First-principles data

Calculations on the (100) surface plane of Au7Pd4 (P-1, no. 2) (film 9.6 angstroms in thickness) with OFR2 yield a theoretical E_gap of 0.00 eV.
With r2SCAN, we obtain for the (001) surface plane of IrO4Y (P2_1/c, no. 14) (film 10.8 angstroms in thickness) an average DOS within approximately ±0.2 eV of the Fermi level of 0.572 states/eV per atom.
Calculations on a 2D form of Hf3S10Ti2 (C2/m, no. 12) (layer count 2) with r2SCAN yield a CBM depth below vacuum of 5.69 eV.
Calculations on Zn substituting for Cd in Cu2CdSnS4 (Pmn21) (1 in 4) with evGW0@r2SCAN yield a theoretical highest occupied to lowest unoccupied eigenvalue gap of 0.368 eV.
With SevenNet-0 (machine-learned potential), we obtain for Pt2Fe2NiSi2 (Cm) a G_VRH of 43.30 GPa, a Young's modulus (Voigt–Reuss–Hill average) of 120.8 GPa, a maximum phonon frequency at Γ (simulation cell) of 324.5 cm-1, a VRH Poisson's ratio of 0.394, a polycrystalline longitudinal sound velocity of 4.661 km/s and a speed of sound (shear waves, polycrystal) of 1.948 km/s.
Calculations on the (101) surface plane of Li6S2Se (I4/mmm, no. 139) (film 4.0 angstroms in thickness) with PBEsol yield a theoretical min. direct gap of 3.195 eV.
Calculations on a tantalum-on-scandium substitution (TaSc) in B2Co3Sc (P6/mmm, no. 191) (substituted fraction x = 1/6) with r2SCAN yield an a-axis lattice constant of 4.844 angstrom, a unit-cell parameter c of 2.946 angstrom, a mean dopant–neighbour distance over the 20 closest atoms of 2.816 angstrom and a relative change in volume per atom of -0.634 %.
Calculations on the (11-20) surface plane of AlAs2In2N (P3m1, no. 156) (film 5.9 angstroms in thickness) with PBEsol yield a CBM depth below vacuum of 4.54 eV.
Calculations on the (010) surface of LiAlSe2 (Pna21) (16.5 Å film) with HSEsol yield a CBM depth below vacuum of 2.97 eV.
With PBEsol, we obtain for CaGa4V2 (I4/mmm, no. 139) an elastic tensor component C33 of 203.1 GPa, an elastic tensor component C44 of 81.77 GPa, a VRH Poisson's ratio of 0.224, a polycrystalline longitudinal sound velocity of 5.814 km/s, a speed of sound (shear waves, polycrystal) of 3.469 km/s and a θ_D from the mean sound velocity of 454.6 K.
With HSE06, we obtain for a neutral interstitial helium atom (He(i)) in Ag2AlAsS4 (P1, no. 1) (supercell of 32 atoms) a theoretical largest energy gap near the Fermi level of 2.249 eV and a theoretical highest occupied to lowest unoccupied eigenvalue gap of 2.249 eV.
Calculations on the (110) surface plane of CoNiSi (Pnma, no. 62) (film 8.8 angstroms in thickness) with HSE06 yield a theoretical E_gap of 0.00 eV.